Calculated properties

RhPt (space group P4/nmm), (100) surface, 10.9 Å film by r2SCAN meta-GGA => WF 4.88 eV
tetragonal AlCuPt2 (space group I4/mmm), (100)-oriented surface, 4.0 Å film by DFT (PBEsol) => WF 5.15 eV
tetragonal AuHfIn (space group I4/mmm), (110)-oriented surface, 9.5 Å film by SOGGA => WF 4.35 eV
Ag2Pd3Pt, (001) slab, about 8 Å thick (on the ordered crystal's own axes), with Au for the outermost Ag by HSE06 hybrid DFT => WF 5.24 eV
tetragonal Al3Ru4W (space group I4/mmm), (100)-oriented surface, 6.4 Å film by r2SCAN meta-GGA => WF 4.89 eV
monoclinic SSe3SnTa (space group Pm), two-dimensional crystal, 4 layers by optPBE-vdW (remark: doubtful) => WF 5.49 eV
TiW2NbO8 (space group Cmm2), (100) surface, 10.1 Å film by r2SCAN meta-GGA => WF 3.89 eV
monoclinic AuCoS2 (space group P2/c), (010)-oriented surface, 6.6 Å film by r²SCAN+rVV10 (remark: doubtful) => WF 5.01 eV
tetragonal Al3V4 (space group I4/mmm), (100)-oriented surface, 4.7 Å film by r2SCAN meta-GGA => WF 3.64 eV
tetragonal ordered Ba2As0.5P0.5 (space group P4/mmm), (101)-oriented surface, 17.6 Å film by MS-PBEl => WF 1.80 eV
Ti4C2SbP (space group P-6m2), (11-20) surface, 7.9 Å film by DFT (PBEsol) => WF 4.08 eV
tetragonal CuGaIrZn (space group I-4m2), (100)-oriented surface, 3.8 Å film by HSE06 hybrid DFT (remark: doubtful) => WF 4.21 eV
hexagonal MoN4TaW2 (space group P-6m2), (11-20)-oriented surface, 7.1 Å film by HSEsol+SOC => WF 4.35 eV
orthorhombic ordered Si0.5Sn0.5 (space group Fmmm), (001)-oriented surface, 16.4 Å film, hydrogen-capped by DFT (PBEsol) => WF 4.06 eV
tetragonal La4Sr (space group I4/mmm), (101)-oriented surface, 11.0 Å film by DFT (PBEsol) => WF 2.87 eV
Y5Ru4Ni (space group P4/mmm), (110) surface, 7.1 Å film by HISS => WF 3.75 eV
tetragonal Au4Cu3 (space group I4/mmm), (100)-oriented surface, 7.3 Å film by WC => WF 4.77 eV
tetragonal CoNiPdPt (space group I-4m2), (100)-oriented surface, 7.5 Å film by DFT (PBEsol) => WF 5.17 eV
Y3Ag2In (space group P4/mmm), (110) surface, 7.6 Å film by HSE06 hybrid DFT => WF 3.45 eV
tetragonal IrLaRhSb2 (space group P4/nmm), (100)-oriented surface, 9.1 Å film by HSE06 hybrid DFT => WF 4.08 eV
tetragonal RhTi2W (space group P4/mmm), (110)-oriented surface, 4.4 Å film by r²SCAN+rVV10 => WF 4.20 eV
hexagonal C2InSnTi4 (space group P-6m2), (11-20)-oriented surface, 6.2 Å film by r²SCAN+SOC => WF 3.62 eV
monoclinic CoGeSc2Si (space group C2/m), (010)-oriented surface, 3.9 Å film by DFT (PBEsol) => WF 4.00 eV
rhombohedral ordered Hf0.5Ti0.5N (space group R-3m), (11-20)-oriented surface, 9.3 Å film by r2SCAN meta-GGA => WF 2.87 eV